First-principles data

F-terminated Si(100)-(2×1), one F per dimer atom, etch step (*Ge)SiF3 + F(g) → *Ge• + SiF4(g) (F• breaking the last Si-Ge back bond, from the Si side; once the site has reacted with 2 F2; Ge in place of two of the site's Si neighbours), 1.18 nm² slab cell
functional: r2SCAN+rVV10
remark: this method missed its lab check on barriers; no saddle was found; semilocal DFT tends to lower or remove radicals' barriers
activation barrier (from the start of the path): 0.00 eV

bare Cu(111), reaction AlMe2(OiPr) → AlMe(OiPr)* + Me* (AlMe2(OiPr) = isopropoxodimethylaluminium) at a full inhibitor layer of acetic acid (bound by AcOH → C2H3O2* + ½ H2; 6.7 per nm²), less one molecule per cell,, 1.48 nm² cell
functional: rev-vdW-DF2//r2SCAN+rVV10
remark: not checked against measurements; the inhibitors move aside, over an unknown barrier
reaction energy (from the separated reactants to the adsorbed products): -1.79 eV

ScSi in Cmcm, Si vacancy
functional: RPBE + transition-state theory with r2SCAN vibrations
remark: the same calculation in r2SCAN missed its lab check on diffusion in compounds
log10 of the defect's own diffusion coefficient in cm²/s at 300 °C (along c): -7.6

O interstitial in amorphous In-Ga-Zn-O (In:Ga:Zn = 2:1:2)
functional: HSE06
remark: a learned potential made the glass; not checked against measurements, and a related check on crystals missed
standard deviation over sites of the transition level (0/-2): 0.23 eV
standard deviation over sites of the transition level above valence band (0/-2): 0.25 eV